DFT results

1. AgBa₂F₈ (Immm): HSE06 with independent particles, at long wavelengths static birefringence Δn (HSE06, IPA) 0.300, long-wavelength refractive index (HSE06-IPA) 1.72
2. Al₃MnSb₃Se (R3m): HSE06 with independent particles, at long wavelengths static birefringence Δn (HSE06, IPA) 0.019, long-wavelength refractive index (HSE06-IPA) 2.88
3. CrSO₄F (C2/c): HSE06 with independent particles, at long wavelengths static birefringence Δn (HSE06, IPA) 0.032, long-wavelength refractive index (HSE06-IPA) 1.68
4. ZrSrSe₃ (Pnma): HSE06 with independent particles, at long wavelengths static birefringence Δn (HSE06, IPA) 0.181, long-wavelength refractive index (HSE06-IPA) 2.80
5. NaLiMnTe2 (P3m1): HSE06 with independent particles, at long wavelengths static birefringence Δn (HSE06, IPA) 0.035, long-wavelength refractive index (HSE06-IPA) 2.33
6. rhombohedral FeLaO₃ (R3̄c): HSE06 with independent particles, at long wavelengths static birefringence Δn (HSE06, IPA) 0.062, long-wavelength refractive index (HSE06-IPA) 2.18
7. CrYO₄F (C2/m): HSE06 with independent particles, at long wavelengths static birefringence Δn (HSE06, IPA) 0.113, long-wavelength refractive index (HSE06-IPA) 1.92
8. paratellurite (TeO₂): HSE06 with independent particles, at long wavelengths static birefringence Δn (HSE06, IPA) 0.092, long-wavelength refractive index (HSE06-IPA) 2.11; vs observed: size of the birefringence 0.16 (paratellurite, single crystal, at 589 nm), refractive index 2.26 (at 633 nm)
9. BaCrTeO6 (C2): HSE06 with independent particles, at long wavelengths static birefringence Δn (HSE06, IPA) 0.115, long-wavelength refractive index (HSE06-IPA) 1.92
10. PdCa₃P₂ (Pnma): HSE06 with independent particles, at long wavelengths static birefringence Δn (HSE06, IPA) 0.130, long-wavelength refractive index (HSE06-IPA) 3.11
11. 4H-ZnS: HSE06 with independent particles, at long wavelengths static birefringence Δn (HSE06, IPA) 0.008, long-wavelength refractive index (HSE06-IPA) 2.22; vs observed: ZnS (wurtzite, P63mc): size of the birefringence 0.004 (single crystal, at 1400 nm); ZnS (zincblende, F-43m): refractive index 2.25 (at 10600 nm)